Q: What does DFT-r2SCAN give for the Al vacancy on Al/Cu-terminated C2/m CuAl(20-1) (ideal cut, cell with β = 125°) (remark: not checked against measurements; a lower form of the defect may exist; another, rearranged cut of this plane is lower; this ideal face wouldn't be stable in equilibrium)?
A: The Vineyard attempt frequency (across [0-10]) is 41 THz and the magnitude of the saddle's imaginary frequency (across [0-10]) is 2.7 THz.